DFT results

Calculations on orthorhombic Mn₃Cs₂S₄ (Ibam, No. 72) with r2SCAN+rVV10 yield a shear modulus of 20 GPa and a Young's modulus of elasticity of 49 GPa.
Calculations on rhombohedral Tl₂Pd₃Se₂ (R-3m, No. 166) with r²SCAN yield an E_f of -0.40 eV per atom.
With HSE06, we obtain for monoclinic Bi₃AsS₃ (P2₁/m, No. 11) a calculated bandgap of 0.85 eV.
With r²SCAN, we obtain for tetragonal CdMgSe₂ (P-4m2, No. 115) (temperature: 300, carriers: electrons, doping: 19) an n-type power factor anisotropy at 300 K (AMSET, best-axis peak over worst-axis value at the same doping) of 1.1, a peak n-type ZT at 300 K with an assumed lattice thermal conductivity of 0.13, an electron DP constant of 3.3 eV and an ε_∞ used in AMSET of 5.2.
With r2SCAN+rVV10, we obtain for monoclinic In₁₅CrSb₈P₈ (C2, No. 5) a crystallographic density D_x of 5.31 g/cc, a signed distance to the hull of all other phases (positive above) of 74 meV atom⁻¹ and a cohesion energy of 3.16 eV per atom.
Calculations on monoclinic Cu₄Rh₃SbS₈O₃₂ (C2/m, No. 12) with HSE06 yield an atomic volume of 13.8 Å³ per atom.
With r2SCAN+rVV10, we obtain for monoclinic GaSiO₃ (C2/c, No. 15) an E_f of -2.37 eV per atom.
Calculations on PbSn(BO3)2 (R-3) with r²SCAN yield an atomic volume of 12.1 Å³ per atom.
Calculations on orthorhombic Zr₃Hf₅N₂ (Ibam, No. 72) with r²SCAN yield a compression modulus of 133 GPa.
Calculations on tetragonal Co₃Ti₂Zr (P4/mmm, No. 123) with r²SCAN yield a lowest antisite pair formation energy of 0.21 eV.
With a learned potential, we obtain for trigonal Mn₃Hf (P3m1, No. 156) (pair: Hf Mn) a lowest two-atom swap energy from a machine-learned potential (MLIP-relaxed cells, no DFT relaxation) of -0.10 eV and a ΔE of the lowest-energy other atomic arrangement vs. the reference crystal by machine-learning force field (minimal cells, or any cell if clearly more stable than the reference, MLFF-relaxed and not DFT-relaxed) of 156 meV atom⁻¹.
Calculations on tetragonal KClF₄ (I4/mcm, No. 140) with r2SCAN+rVV10 yield an atomic volume of 16.1 Å³ per atom.
Calculations on Ca4BiO(BO3)3 (Cm) with r2SCAN+rVV10 yield an atomic volume of 12.6 Å³ per atom.
With the study of adsorption in HSE06+D4 (starting from r2SCAN's structures), we obtain for the (110) face of orthorhombic GaLa₃O₆ (Cmc2₁, No. 36) an E_ads(F) from HSE06+D4 of 0.551 eV.
Calculations on tetragonal CdPd₃ (I4/mmm, No. 139) with r²SCAN yield a crystallographic density D_x of 11.28 g/cc, a signed distance to the hull of all other phases (positive above) of -16 meV atom⁻¹, a cohesion energy of 3.64 eV per atom and an electronic DOS g(E_F) of 0.54 per eV per atom.
With r²SCAN, we obtain for tetragonal Rh₃YSb (I4mm, No. 107) a crystallographic density D_x of 9.08 g/cc, a signed distance to the hull of all other phases (positive above) of 85 meV atom⁻¹, a cohesion energy of 5.20 eV per atom and an electronic DOS g(E_F) of 0.59 per eV per atom.